Relaxed structures from a DFT study of the gas-phase protolysis Nb((CH3)3CN)(N(CH3)2)3 + HI → Nb((CH3)3CN)(N(CH3)2)2I + HN(CH3)2

They can include metastable forms and fragments. Learned potentials proposed many of the starting structures.

A free molecule (8 C, 21 H, 1 I, 3 N and 1 Nb atoms, singlet), relaxed in ωB97X-D3(BJ):
34
pbc="F F F"
Nb 0.732 -0.673 0.539
C 0.865 3.104 -0.367
H 1.219 2.742 -1.345
H 1.692 3.014 0.353
H 0.594 4.167 -0.465
C -0.34 2.279 0.106
C -1.484 2.358 -0.915
H -1.152 1.985 -1.896
H -1.825 3.398 -1.035
H -2.338 1.746 -0.586
C -0.813 2.766 1.483
H -1.13 3.82 1.436
H -1.663 2.161 1.835
H 0.001 2.676 2.218
N 0.072 0.897 0.228
C 1.976 -2.634 -1.223
H 2.042 -3.053 -0.204
H 1.383 -3.334 -1.841
H 3.009 -2.612 -1.618
N 1.398 -1.301 -1.203
C 1.347 -0.688 -2.515
H 2.361 -0.587 -2.945
H 0.898 0.312 -2.445
H 0.744 -1.294 -3.218
C -2.175 -1.398 1.391
H -2.338 -0.342 1.14
H -2.826 -2.017 0.744
H -2.491 -1.562 2.439
N -0.778 -1.739 1.21
C -0.49 -3.13 1.517
H 0.588 -3.343 1.412
H -0.754 -3.369 2.563
H -1.04 -3.823 0.852
I 2.715 -0.527 2.351

The products' complex (10 C, 28 H, 1 I, 4 N and 1 Nb atoms, singlet), relaxed in ωB97X-D3(BJ):
44
pbc="F F F"
Nb -0.097 0.173 0.773
C 0.603 0.239 -3.198
H 1.037 0.606 -4.142
H -0.485 0.138 -3.331
H 1.018 -0.76 -2.994
C 0.914 1.206 -2.047
C 2.43 1.342 -1.842
H 2.888 0.361 -1.645
H 2.638 1.995 -0.98
H 2.908 1.77 -2.738
C 0.307 2.584 -2.345
H -0.781 2.504 -2.493
H 0.749 3.009 -3.26
H 0.497 3.275 -1.509
N 0.334 0.685 -0.826
C -1.759 -2.024 -0.689
H -1.718 -3.133 -0.683
H -1.182 -1.662 -1.551
H -2.819 -1.739 -0.846
N -1.231 -1.465 0.535
C -1.948 -1.919 1.707
H -1.497 -1.514 2.632
H -3.011 -1.606 1.697
H -1.922 -3.023 1.806
C 1.544 -2.268 2.171
H 1.475 -1.622 3.057
H 0.629 -2.871 2.084
H 2.405 -2.948 2.29
N 1.674 -1.433 0.968
C 1.821 -2.265 -0.234
H 1.993 -1.624 -1.106
H 2.657 -2.98 -0.132
H 0.889 -2.822 -0.392
C -1.878 1.469 2.725
H -1.48 2.332 3.293
H -1.509 0.565 3.237
H -2.982 1.472 2.806
N -1.447 1.51 1.34
C -1.876 2.726 0.686
H -2.974 2.852 0.763
H -1.406 3.618 1.146
H -1.607 2.703 -0.376
I 1.704 1.389 2.562
H 2.496 -0.846 1.08
